DFT results

r2SCAN+rVV10//rev-vdW-DF2 run on cymene adsorbed on Ru(10-11), cymene: p-cymene (remark: the same calculation in rev-vdW-DF2 missed its lab check on binding energies) finished: G_ads (harmonic), 10 Pa, 200 °C = -2.03 eV, G_ads (harmonic), 10 Pa, 300 °C = -1.71 eV, G_ads (harmonic), 10 Pa, 400 °C = -1.40 eV
optB88-vdW//rev-vdW-DF2 run on Mo((CH3)3CN)2(N(CH3)2)2 adsorbed on Si-terminated Mo3Si(110) (remark: the same calculation in rev-vdW-DF2 missed its lab check) finished: adsorption energy (negative values indicate binding) = -3.19 eV, ΔE_form (ref. Mo(s), CH4(g), NH3(g), H2(g)) = 6.94 eV
rev-vdW-DF2 run on the reaction CH3C* → CH2C* + H* on Al/Co-terminated CoAl(110) (remark: this method missed its lab check) finished: reaction barrier measured from the adsorbed reactant = 0.66 eV
DFT-LDA run on wurtzite GaN doped with 8.33% Lu on the cation sites, (0001) thin film under +2% biaxial strain, one quasirandom Ga44Lu4N48 supercell (remark: not checked against measurements) finished: static dielectric tensor component ε11 = ε22 at constant strain (3 ∥ c) = 10.62, εzz (static, z ∥ c) at constant strain = 11.86